compound, space group, case, method, remark, ²⁹Si isotropic hyperfine coupling constant [MHz], axial component b of the ²⁹Si hyperfine tensor (A∥ = a + 2b) [MHz]
4H-SiC, P63mc, "O on C's site next to Si on C's site, 4H polytype, charge +1, spin 1/2, on the hexagonal site of C and the quasi-cubic site of C, about Cs symmetry, nucleus: Si with 4 C at 1.86 to 1.90 Å, 3.1 Å from the atom with the most spin, mean of 2 alike", r2SCAN on HSE06 geometries, this charge is never the stable one; the isotropic part lacks core polarization, -17.2, -1.00
diamond cubic silicon, Fd3̄m, "nearest-neighbor Se_Si–Au_Si pair, charge 0, spin 1/2, about Cs symmetry, nucleus: Si with 4 Si at 2.35 to 2.36 Å, 5.82 Å from the atom with the most spin, mean of 2 alike", HSE06 hybrid DFT, sensitive to the k-mesh; the isotropic part lacks core polarization, -10.8, -1.94